Computed values

## peroxide defect formed by hole self-trapping (charge state +2) in amorphous In-Ga-Zn-O (In:Ga:Zn = 2:1:1)
HSE results
remark: a learned potential made the glass; not checked against measurements, and a related check on crystals missed
σ[ε(+2/0)] across sites at the VBM: 0.16 eV
σ[ε(+2/0) − E<sub>v</sub>] across sites at the VBM: 0.10 eV